Computed values

formula	case	functional	highest Hirshfeld spin population on one lone O on the central As	Hirshfeld spin population on the hydroxo ligand
gaseous AsO2(OH)⁺	doublet, cation of: hydroxodioxoarsenic	ωB97X-D3(BJ)	0.93	0.01